Simulation summary

crystal	system	method	electronic density of states near the Fermi level (within about 0.4 eV) [states/eV per atom]	spin polarization P close to the Fermi level [%]	total spin magnetic moment of the cell [μ_B]	largest atomic spin magnetic moment [μ_B]
MnAsS$_{4}$	Sn dopant on an As site in a sheet, 1 in 6	BEEF-vdW	0.235	-33.06	13.43	2.626